Calculated properties

1. Ge1 Na2 Rb2 S4 (C2/c, No. 15): r2SCAN+rVV10 effective hole mass 2° away from the [101] direction 1.4 m_0, effective hole mass 9° away from the [10−1] direction 3.4 m_0, effective hole mass parallel to b 9.1 m_0
2. Y6NiZn5 (Cmmm): r²SCAN theoretical band-gap energy 0.00 eV
3. Al1 S4 Sr1 Y1 (P2₁/m, No. 11): r²SCAN Bader partial charge averaged over Sr sites 1.59 e, Bader partial charge averaged over Y sites 2.06 e, Bader partial charge averaged over Al sites 2.36 e, Bader partial charge averaged over S sites -1.50 e
4. Fe2AuAl (I4/mmm): r²SCAN Im ε_inter at ħω = 3 eV 11, Im ε_inter at ħω = 5 eV 8.7
5. Ag1 Ga3 La1 (I-4m2, No. 119): r²SCAN Im ε_inter at ħω = 3 eV 16, Im ε_inter at ħω = 5 eV 7.1
6. Ac1 Li1 Pt2 Si2 (P-3m1, No. 164): r²SCAN D(EF) with spin-orbit interaction 0.35 per eV per atom
7. NH4RbBr2 (I41/amd): r²SCAN EFG Vzz (Br) 2.55 ×10²¹ V/m², ηQ(Br) 0.62, magnitude of the Br quadrupole coupling constant 19.0 MHz, max. NQR freq. (Br) 10.1 MHz
8. SrMg2ZnIn (I4mm): r²SCAN Bader partial charge averaged over Sr sites 1.35 e, Bader partial charge averaged over Mg sites 1.25 e, Bader partial charge averaged over Zn sites -1.90 e, Bader partial charge averaged over In sites -1.96 e
9. Cr1 La2 Np1 S6 (P2₁/c, No. 14): r²SCAN magnetization 0.35 T
10. Cs2 F6 Os1 (P-3m1, No. 164): r2SCAN shifted to the HSE06 gap static refractive index n(0) 1.58, electronic part of the relative permittivity (εel) 2.49, refractive index at 589 nm 1.59, Δn(λ → ∞) 0.025, double refraction for 589 nm light 0.026, energy at which direct absorption first reaches 1 per micrometre 6.63 eV
11. B1 Co2 Hf1 Si1 (I4mm, No. 107): r²SCAN optical reflectivity R at 450 nm 45 %, optical reflectivity R at 550 nm 50 %, optical reflectivity R at 633 nm 54 %, optical reflectivity R at 650 nm 55 %
12. Al5 Ba3 Sn1 Sr2 (P-6m2, No. 187): r²SCAN Im ε_inter at ħω = 0.5 eV 15, Im ε_inter at ħω = 0.75 eV 21, Im ε_inter at ħω = 1 eV 24, Im ε_inter at ħω = 1.25 eV 21, Im ε_inter at ħω = 1.5 eV 22, Im ε_inter at ħω = 2 eV 20
13. Cl8 Fe2 K1 V1 (P-1, No. 2): r2SCAN+U+rVV10 electron m* at 13° relative to the a axis 12 m_0, effective electron mass at 13° to the b* axis 36 m_0
14. Ag2P3O9 (P63/mcm): r²SCAN silver 4d density of states at the Fermi energy per eV per silver atom 0.89, phosphorus 3p density of states at the Fermi energy per eV per phosphorus atom 0.019, oxygen 2p density of states at the Fermi energy per eV per oxygen atom 0.12
15. Cu5 Sr1 (F-43m, No. 216): r²SCAN strontium 4d density of states at the Fermi energy per eV per strontium atom 1.04, copper 3d density of states at the Fermi energy per eV per copper atom 0.11
16. Ba5 Sn4 (C2/m, No. 12): r²SCAN number of electrons in occupied 5p states per Ba atom 6.0, Ba 5p-band center vs. EF (occupied states) -14.40 eV, number of electrons in occupied 5s states per Sn atom 1.6, Sn 5s-band center vs. EF (occupied states) -6.96 eV, number of electrons in occupied 5p states per Sn atom 3.8, Sn 5p-band center vs. EF (occupied states) -1.62 eV